Calculated properties

pristine molybdenum (110) substrate, surface Mo atom (bonded to 10 Mo, and to C and O of the adsorbate; 0.1 Å above the adsorbate-free surface's top heavy atom; one of 6 alike) beside the adsorbed product of the step W(CO)6 → W(CO)5* + CO*, coverage 0.89 per nm² | r²SCAN ΔSCF on r²SCAN+rVV10 geometries (remark: its lab check passed, but had no case like this; the product may have lower forms) | Mo 3d5/2 core-electron binding energy (CEBE) from EF on a scale anchored to one measured line 227.83 eV | Mo 3d5/2 BE shift from the substrate signal -0.06 eV | initial-state term of ΔEB(Mo 3d5/2) relative to the substrate line 0.07 eV | final-state contribution to the Mo 3d5/2 core-level shift relative to the substrate peak -0.13 eV